Computed values

Formula  Space group  Functional  E_f [eV atom⁻¹]
Fe4Si2Tb  Pmn21  PBE  -0.46